LAK on r2SCAN geometries predicts that an O atom (bonded to 1 Ga and 3 Zn; 3.62 Å from the defect) at an O vacancy holding one H (charge -1; as H on metal; the missing O was bonded to 1 In, 1 Ga and 2 Zn; nearest metals Ga at 1.5 Å, Zn at 1.9 Å, Zn at 2.6 Å, In at 2.7 Å and Ga at 3.6 Å) in amorphous 1:3:2 indium-gallium-zinc oxide (remark: such values missed their lab check; a learned potential made the glass; it may ionize in a larger cell; metals trap two of the electrons, and in HSE06 such forms are almost never as stable as charge +1; the sign means little, as η is near 1) has a quadrupole coupling C_Q of ¹⁷O of -1.99 MHz.
r²SCAN predicts that an O atom (of a hydroxyl; neighbours Zn at 1.91 Å (which has 5 O), Ga at 2.02 Å (5 O); H at 0.967 Å; 0.97 Å from the defect) at interstitial H (charge -1; as a hydroxyl; nearest metals Zn at 2.3 Å, Ga at 2.4 Å, Zn at 2.9 Å, In at 2.9 Å and Ga at 3.0 Å) in amorphous In-Ga-Zn oxide (In:Ga:Zn = 1:2:1) (remark: such values missed their lab check; a learned potential made the glass; metals trap two of the electrons, and in HSE06 such forms are almost never as stable as charge +1; includes a lasting rearrangement of the glass) has a quadrupole coupling C_Q of ¹⁷O of -7.23 MHz and a field-gradient asymmetry η of 0.59.
HSE06 on r2SCAN geometries gives an O atom (bonded to 2 In and 1 Zn; to 2 In and 2 Zn without the defect; 2.97 Å from the defect) at interstitial H (charge +1; as a hydroxyl; nearest metals Zn at 2.6 Å, In at 2.7 Å, In at 2.8 Å, Ga at 3.2 Å and Ga at 3.2 Å) in low-density a-InGaZnO$_4$ (ρ = 5.53 g/cm³) (remark: such values missed their lab check; a learned potential made the glass; includes a lasting rearrangement of the glass) a quadrupole coupling C_Q of ¹⁷O of -5.05 MHz.
LAK on r2SCAN geometries gives an O atom (bonded to 3 In and 1 Ga; 2.93 Å from the defect) at an O vacancy holding one H (charge +1; as H on metal; the missing O was bonded to 2 In and 1 Ga; nearest metals Ga at 1.6 Å, In at 2.1 Å, In at 2.9 Å, In at 3.1 Å and Ga at 3.2 Å) in amorphous 4:2:3 indium-gallium-zinc oxide (remark: such values missed their lab check; a learned potential made the glass) a quadrupole coupling C_Q of ¹⁷O of -2.72 MHz.
r²SCAN predicts that an O atom (bonded to 2 In and 2 Zn; 3.78 Å from the defect) at an O vacancy holding two H (charge +2; as one H on metal and a hydroxyl; the missing O was bonded to 1 In and 3 Zn; nearest metals Zn at 2.0 Å, Zn at 2.0 Å, In at 2.1 Å, Zn at 2.4 Å and Zn at 3.6 Å) in amorphous 1:1:2 indium-gallium-zinc oxide (remark: such values missed their lab check; a learned potential made the glass) has a quadrupole coupling C_Q of ¹⁷O of 1.85 MHz and a field-gradient asymmetry η of 0.89.
r²SCAN predicts that an O atom (bonded to 2 Ga and 1 Zn; 3.01 Å from the defect) at an O vacancy holding two H (charge +2; as one H on metal and a hydroxyl; the missing O was bonded to 1 Ga and 3 Zn; nearest metals Ga at 1.8 Å, Zn at 2.1 Å, Zn at 2.3 Å, Zn at 2.8 Å and Zn at 3.3 Å) in amorphous 1:3:6 indium-gallium-zinc oxide (remark: such values missed their lab check; a learned potential made the glass; the structure isn't a minimum in HSE06) has a quadrupole coupling C_Q of ¹⁷O of 5.59 MHz and a field-gradient asymmetry η of 0.44.
HSE06 on r2SCAN geometries gives an O atom (bonded to 1 Ga and 3 Zn; 3.51 Å from the defect) at an O vacancy holding one H (charge -1; as H on metal; the missing O was bonded to 2 Ga and 1 Zn; nearest metals Ga at 1.9 Å, Zn at 1.9 Å, Ga at 2.4 Å, Zn at 3.2 Å and Ga at 3.3 Å) in Ga-Zn-O in the amorphous phase (Ga:Zn at. ratio 1:1) (remark: such values missed their lab check; a learned potential made the glass; metals trap two of the electrons, and in HSE06 such forms are almost never as stable as charge +1) a quadrupole coupling C_Q of ¹⁷O of -2.23 MHz.
r²SCAN predicts that an O atom (bonded to 3 In and 1 Zn; 3.05 Å from the defect) at interstitial H (charge -1; as H on metal; nearest metals Zn at 1.7 Å, Zn at 1.7 Å, In at 3.0 Å, In at 3.2 Å and Ga at 3.3 Å) in amorphous 3:1:2 indium-gallium-zinc oxide (remark: such values missed their lab check; a learned potential made the glass; the structure isn't a minimum in HSE06; usually not the lowest form at this charge; includes a lasting rearrangement of the glass) has a quadrupole coupling C_Q of ¹⁷O of 1.49 MHz and a field-gradient asymmetry η of 0.80.
r²SCAN gives an O atom (bonded to 1 In and 2 Ga; 3.88 Å from the defect) at an O vacancy (charge +2; the missing O was bonded to 2 In and 1 Ga; nearest metals Ga at 2.1 Å, In at 2.4 Å, In at 2.7 Å, Ga at 3.0 Å and Ga at 3.4 Å) in In-Ga-O in the amorphous phase (In:Ga at. ratio 1:2) (remark: such values missed their lab check; a learned potential made the glass) a quadrupole coupling C_Q of ¹⁷O of -5.81 MHz and a field-gradient asymmetry η of 0.82.
r2SCAN with semicore states gives an O atom (bonded to 1 In, 1 Ga and 2 Zn at 1.97 to 2.19 Å) in amorphous In-Ga-Zn oxide (In:Ga:Zn = 2:1:2) (defect-free, quenched sample 3) (remark: such values missed their lab check; a learned potential made the glass) a quadrupole coupling C_Q of ¹⁷O of 3.64 MHz.
HSE06 on r2SCAN geometries predicts that an O atom (neighbours Ga at 1.92 Å (which has 4 O), Ga at 2.02 Å (4 O), In at 2.32 Å (6 O), In at 2.41 Å (7 O); 2.63 Å from the defect) at an O vacancy holding one H (charge +1; as H on metal; the missing O was bonded to 1 In and 2 Ga; nearest metals Ga at 2.1 Å, Ga at 2.5 Å, In at 3.1 Å, Ga at 3.2 Å and Ga at 3.6 Å) in amorphous In-Ga oxide (In:Ga = 2:1) (remark: such values missed their lab check; a learned potential made the glass; the sign means little, as η is near 1) has a quadrupole coupling C_Q of ¹⁷O of 2.73 MHz and a field-gradient asymmetry η of 0.91.
r²SCAN predicts that an O atom (bonded to 3 In and 1 Zn; 3.60 Å from the defect) at interstitial H (charge -1; as a hydroxyl; nearest metals Zn at 2.2 Å, Zn at 2.7 Å, In at 2.7 Å, Zn at 2.7 Å and Zn at 2.8 Å) in amorphous In-Ga-Zn oxide (In:Ga:Zn = 1:1:4) (remark: such values missed their lab check; a learned potential made the glass; it may ionize in a larger cell; metals trap two of the electrons, and in HSE06 such forms are almost never as stable as charge +1) has a quadrupole coupling C_Q of ¹⁷O of -1.89 MHz and a field-gradient asymmetry η of 0.17.
r²SCAN gives an O atom (bonded to 3 In; 3.92 Å from the defect) at interstitial H (charge -1; as a hydroxyl; nearest metals Zn at 2.5 Å, Zn at 2.5 Å, Zn at 2.7 Å, In at 2.9 Å and Zn at 3.1 Å) in In-Zn-O in the amorphous phase (In:Zn at. ratio 1:2) (remark: such values missed their lab check; a learned potential made the glass; it may ionize in a larger cell; metals trap two of the electrons, and in HSE06 such forms are almost never as stable as charge +1; includes a lasting rearrangement of the glass) a quadrupole coupling C_Q of ¹⁷O of 5.30 MHz and a field-gradient asymmetry η of 0.11.
HSE06 on r2SCAN geometries predicts that an O atom (bonded to 3 In; to 4 In without the defect; 3.43 Å from the defect) at an O vacancy (charge 0; the missing O was bonded to 1 In and 2 Ga; nearest metals Ga at 1.5 Å, In at 1.9 Å, Ga at 2.4 Å, Ga at 2.7 Å and Ga at 3.5 Å) in In-Ga-O in the amorphous phase (In:Ga at. ratio 3:1) (remark: such values missed their lab check; a learned potential made the glass) has a quadrupole coupling C_Q of ¹⁷O of 3.26 MHz.
LAK on r2SCAN geometries predicts that an O atom (bonded to 1 In, 1 Ga and 1 Zn; 3.06 Å from the defect) at an O vacancy (charge +2; the missing O was bonded to 3 Ga; nearest metals Ga at 2.0 Å, Ga at 2.1 Å, Ga at 2.2 Å, Ga at 2.9 Å and Ga at 3.5 Å) in amorphous 1:4:1 indium-gallium-zinc oxide (remark: such values missed their lab check; a learned potential made the glass; includes a lasting rearrangement of the glass) has a quadrupole coupling C_Q of ¹⁷O of 4.25 MHz.
LAK on r2SCAN geometries predicts that an O atom (bonded to 3 In and 1 Zn at 2.12 to 2.35 Å) in In-Zn-O in the amorphous phase (In:Zn at. ratio 1:1) (defect-free, quenched sample 3) (remark: such values missed their lab check; a learned potential made the glass) has a quadrupole coupling C_Q of ¹⁷O of 3.38 MHz.